First-principles data

Calculations on an O atom (bonded to 4 In; to 3 In without the defect; 2.92 Å from the defect) at an O vacancy (charge +2; the missing O was bonded to 2 In, 1 Ga and 1 Zn; nearest metals Ga at 2.0 Å, In at 2.1 Å, Zn at 2.2 Å, In at 2.2 Å and In at 3.4 Å) in amorphous indium gallium zinc oxide with an atomic ratio of In:Ga:Zn = 3:2:1 with LAK on r2SCAN geometries (remark: such values missed their lab check; a learned potential made the glass) yield a ¹⁷O QCC (C_Q) of -3.34 MHz.
Calculations on an O atom (bonded to 1 In and 3 Zn at 1.94 to 2.19 Å) in amorphous indium gallium zinc oxide with an atomic ratio of In:Ga:Zn = 2:1:3 (quenched structure 6, no defects) with r²SCAN (remark: such values missed their lab check; a learned potential made the glass) yield a ¹⁷O QCC (C_Q) of 1.20 MHz and a quadrupolar asymmetry parameter ηQ of 0.46.
Calculations on an O atom (bonded to 3 In and 1 Ga; 3.04 Å from the defect) at interstitial H (charge +1; as a hydroxyl; nearest metals In at 2.7 Å, In at 2.7 Å, In at 2.8 Å, In at 2.9 Å and In at 3.0 Å) in amorphous indium-gallium oxide (3:1 In:Ga) with LAK on r2SCAN geometries (remark: such values missed their lab check; a learned potential made the glass; includes a lasting rearrangement of the glass) yield a ¹⁷O QCC (C_Q) of 3.38 MHz.
With r²SCAN, we obtain for an O atom (bonded to 1 In and 2 Ga; 3.75 Å from the defect) at interstitial H (charge +1; as a hydroxyl; nearest metals Ga at 2.3 Å, Ga at 2.5 Å, Ga at 2.5 Å, Ga at 2.7 Å and Ga at 3.2 Å) in amorphous indium-gallium oxide (1:5 In:Ga) (remark: such values missed their lab check; a learned potential made the glass) a ¹⁷O QCC (C_Q) of 5.57 MHz and a quadrupolar asymmetry parameter ηQ of 0.16.
Calculations on an O atom (bonded to 1 In and 2 Ga; 3.11 Å from the defect) at interstitial H (charge -1; as H on metal; nearest metals Ga at 1.6 Å, In at 2.3 Å, In at 2.9 Å, In at 3.5 Å and In at 3.6 Å) in amorphous indium-gallium oxide (2:1 In:Ga) with LAK on r2SCAN geometries (remark: such values missed their lab check; a learned potential made the glass; usually not the lowest form at this charge; includes a lasting rearrangement of the glass) yield a ¹⁷O QCC (C_Q) of 4.03 MHz.
Calculations on an O atom (bonded to 3 In and 1 Zn; 2.44 Å from the defect) at interstitial H (charge +1; as a hydroxyl; nearest metals In at 2.4 Å, Zn at 2.5 Å, Zn at 2.6 Å, In at 2.6 Å and In at 2.6 Å) in amorphous indium gallium zinc oxide with an atomic ratio of In:Ga:Zn = 3:1:1 with LAK on r2SCAN geometries (remark: such values missed their lab check; a learned potential made the glass; the sign means little, as η is near 1) yield a ¹⁷O QCC (C_Q) of 1.33 MHz.
Calculations on an O atom (bonded to 3 Ga; 2.11 Å from the defect) at interstitial H (charge +1; as a hydroxyl; nearest metals Ga at 2.4 Å, Ga at 2.5 Å, Ga at 2.7 Å, Ga at 3.0 Å and Ga at 3.5 Å) in a-Ga2O3 with LAK on r2SCAN geometries (remark: such values missed their lab check; a learned potential made the glass; includes a lasting rearrangement of the glass) yield a ¹⁷O QCC (C_Q) of -3.84 MHz.
With r²SCAN, we obtain for an O atom (bonded to 2 Ga and 1 Zn at 1.84 to 1.99 Å) (the higher in coupling of 2 such) in amorphous gallium-zinc oxide (2:1 Ga:Zn) (quenched structure 4, no defects) (remark: such values missed their lab check; a learned potential made the glass) a ¹⁷O QCC (C_Q) of 5.12 MHz and a quadrupolar asymmetry parameter ηQ of 0.71.
Calculations on an O atom (bonded to 2 In and 2 Ga at 1.87 to 2.47 Å) in amorphous In-Ga-Zn oxide (In:Ga:Zn = 2:3:1) (defect-free, quenched sample 8) with HSE06 on r2SCAN geometries (remark: such values missed their lab check; a learned potential made the glass) yield a ¹⁷O QCC (C_Q) of -3.91 MHz.
With r²SCAN, we obtain for an O atom (bonded to 1 Ga and 3 Zn; 3.99 Å from the defect) at interstitial H (charge -1; as a hydroxyl; nearest metals Zn at 2.4 Å, Ga at 2.4 Å, Zn at 2.5 Å, Zn at 2.6 Å and Ga at 2.6 Å) in amorphous In-Ga-Zn oxide (In:Ga:Zn = 1:3:6) (remark: such values missed their lab check; a learned potential made the glass; metals trap two of the electrons, and in HSE06 such forms are almost never as stable as charge +1; includes a lasting rearrangement of the glass) a ¹⁷O QCC (C_Q) of 2.44 MHz and a quadrupolar asymmetry parameter ηQ of 0.06.
With HSE06 on r2SCAN geometries, we obtain for an O atom (bonded to 2 In and 1 Ga at 1.95 to 2.15 Å) in amorphous indium-gallium oxide (1:2 In:Ga) (quenched structure 4, no defects) (remark: such values missed their lab check; a learned potential made the glass) a ¹⁷O QCC (C_Q) of 5.75 MHz.
Calculations on an O atom (bonded to 4 Zn; 2.78 Å from the defect) at an O vacancy holding two H (charge 0; as two H on metals; the missing O was bonded to 1 In and 2 Zn; nearest metals Zn at 1.9 Å, In at 2.1 Å, Zn at 2.1 Å, Zn at 2.8 Å and Zn at 3.0 Å) in amorphous indium gallium zinc oxide with an atomic ratio of In:Ga:Zn = 5:1:6 with LAK on r2SCAN geometries (remark: such values missed their lab check; a learned potential made the glass; includes a lasting rearrangement of the glass) yield a ¹⁷O QCC (C_Q) of -1.99 MHz.